Computed values

PBE0-D3(BJ) predicts that the gas-phase reaction Ir(allyl)(chd) + NH3 → Ir(NH2)(chd) + propene (chd: 1,3-cyclohexadiene) (remark: not checked against measurements; the barrier from the reactants' complex may be much higher) has an enthalpy of activation at 298 K (one step, relative to separated reactants) of 53.6 kJ/mol and an entropy of the transition state relative to the separated reactants at 298 K and 1 bar, single step of -154 J/(mol K).
HSE06-D3(BJ)//r2SCAN+rVV10 predicts that the reaction O-H* + Si(OH)(OtBu)3 → O-Si(OtBu)3* + H2O (Si(OH)(OtBu)3 = tris(tert-butoxy)(hydroxy)silane) on methyl-terminated amorphous SiO2 with residual OH (2.8 Si-CH3 and 1.4 OH per nm²), a model of SiOCH (1.45 nm² cell) (remark: not checked against measurements; one patch of a glass that a learned potential made; the slab may have a lower form) has a final-state energy with products adsorbed, relative to reactants at infinite separation of -1.15 eV, a reaction energy between isolated reactants and isolated products of -0.86 eV and a byproduct desorption energy, E_des of 0.29 eV.
BEEF-vdW on rev-vdW-DF2 geometries predicts that an ordered monolayer of the amine C8H19N (R-NH2 → RNH2*, R = octyl) on bare (001) surface of the monoclinic polymorph of HfO2 (2.53 molecules per nm², 2 per cell) (remark: this kind of calculation missed its lab check; such changes were mostly too negative; includes a rearrangement of the surface) has a work function change upon coating (vacuum level shift, no band bending) of -1.78 eV.
scalar-relativistic Hartree-Fock predicts that the iridium–lead neutral-atom pair in isolation (lowest electronic state found, spin-unrestricted) (remark: unlike r2SCAN's) has a number of excess majority-spin electrons at a distance of 0.45 Å of 3, a number of excess majority-spin electrons at a distance of 1.1 Å of 3, a number of excess majority-spin electrons at a distance of 1.2 Å of 3 and a number of excess majority-spin electrons at a distance of 1.3 Å of 3.